DFT results

Calculations on a C atom (in C16H40N4Ta, which has no bond to the surface; bonded to N and 3 C) of reacted Ta(NtBu)(NEt2)3 (turned into C16H40N4Ta (with H from the slab, with no bond to the surface)) on β-Si3N4(0001) with 6.0 OH and 6.0 NH per nm² (coverage 0.67 per nm²) with r²SCAN ΔSCF on r²SCAN+rVV10 geometries (remark: not checked against measurements; the surface is metastable, as it has a lower form; other products may be lower) yield a core-level C 1s binding-energy shift (relative to C bonded to N and 3 C in gaseous Ta(NtBu)(NEt2)3) of 1.15 eV, an initial-state part of the C 1s shift (relative to C bonded to N and 3 C in gaseous Ta(NtBu)(NEt2)3) of 1.69 eV and a final-state (screening) part of the C 1s shift (relative to C bonded to N and 3 C in gaseous Ta(NtBu)(NEt2)3) of -0.54 eV.
With r²SCAN on HSE06 geometries, we obtain for the ($\mathrm{H_{i}}$ + $\mathrm{Sr_{Hf}}$) complex in ferroelectric orthorhombic HfO$_2$ (charge 0, spin 1/2, about C1 symmetry, nucleus: Sr with 7 O at 2.32 to 2.49 Å and 1 H at 2.41 Å, part of the defect, 2.32 Å from the atom with the most spin) (remark: this charge is never the stable one; the electron may be partly the host's own) a ⁸⁷Sr QCC (eQV_zz/h) of -71.3 MHz and a net unpaired spin inside the atomic Voronoi polyhedron of 0.022 electrons.
With r²SCAN, we obtain for an O atom (bonded to 1 In and 2 Zn; 3.11 Å from the defect) at interstitial H (charge -1; as H on metal; nearest metals Zn at 1.7 Å, Zn at 1.8 Å, Zn at 1.9 Å, Ga at 3.5 Å and In at 3.5 Å) in a-InGaZnO (In:Ga:Zn = 2:1:3) (remark: such values missed their lab check; a learned potential made the glass; usually not the lowest form at this charge; includes a lasting rearrangement of the glass) a ¹⁷O quadrupolar coupling constant C_Q of 4.41 MHz and an asymmetry η$_Q$ of the quadrupole coupling tensor of 0.41.
With r²SCAN ΔSCF on r²SCAN+rVV10 geometries, we obtain for a C atom (in a molecule with no bond to the surface; bonded to 3 H and Si; one of 3 alike) of intact adsorbed SiMe3(NEt2) on Ru(0001) with one fcc-bound H atom per top-layer Ru atom (coverage = 0.99/nm2) (remark: not checked against measurements; at best metastable, as a reacted form is lower; the hole is probably overscreened in this small cell; a charge-transfer final state, so the main line may lie higher) a core-level C 1s binding-energy shift (relative to C bonded to 3 H and Si in gaseous SiMe3(NEt2), after adding the adsorbate-free surface's work function) of -0.12 eV and a final-state (screening) part of the C 1s shift (relative to C bonded to 3 H and Si in gaseous SiMe3(NEt2), after adding the adsorbate-free surface's work function) of -0.56 eV.